With r2SCAN+rVV10, we obtain for one Hf atom on free-standing graphene with a single C vacancy whose 3 rim atoms are replaced by N (at the transition state for passing through) (remark: the spin state depends on the k-mesh) a Hirshfeld magnetic moment of Hf of 0.71 Bohr magnetons and a M_tot of 0.98 Bohr magnetons.